- CoNi3Cu2(110) surface in P4mm, 7.0 Å film: HSE06 hybrid DFT (remark: doubtful: the cells may be in different spin or electronic states, so their differences needn't come from the stated change) largest spin moment on one atom 2.172 μB
- MgZn2P2, (11-20)-cut slab, about 8 Å thick (on the ordered crystal's own axes): HISS+SOC calculated smallest direct gap 1.972 eV
- CdIn2SiAs4 in I-42m, neutral antisite Cd on the In sublattice, 32-atom cell, from the pure elements: DFT-LDA (remark: doubtful: it includes the strain energy of another functional's geometry) formation energy 0.85 eV
- rhombohedral bismuth, Sb substitutional, 1 in 32: HSE06 hybrid DFT substitution energy 0.01 eV
- CoNi2AgAl4 in P4/mmm, neutral missing Co atom, 32-atom cell: DFT (PBEsol) density of states within about 0.4 eV of the Fermi level 0.424 states/eV per atom, largest spin moment on one atom 0.000 μB
- LuAuIn in P31m, Cd substituting for Au (next to 3 In and 6 Lu), 1 in 9: r2SCAN meta-GGA substitution energy 1.36 eV
- TaCoP in Pnma: r2SCAN meta-GGA formation energy -0.80 eV/atom
- Ti2CuH2 in I4/mmm, Ni replacing Cu, 1 in 5: r2SCAN meta-GGA substitution energy -0.31 eV
- Mg2YPd in Cmcm, Cu substituting for Pd, 1 in 6: HSE06 hybrid DFT density of states within about 0.4 eV of the Fermi level 0.459 states/eV per atom
- InGaSe3 in C2/m, neutral Se vacancy (4-fold site), 30-atom cell, from the pure elements: DFT-LDA (remark: doubtful: it includes the strain energy of another functional's geometry) formation energy 1.94 eV
- W2P3(001) surface in C2/m, 7.6 Å film: HSE06 hybrid DFT calculated band gap 0.00 eV
- VW2GeSi5 in I4mm, neutral antisite Si on the Ge sublattice, 36-atom cell: OFR2 density of states within about 0.4 eV of the Fermi level 0.259 states/eV per atom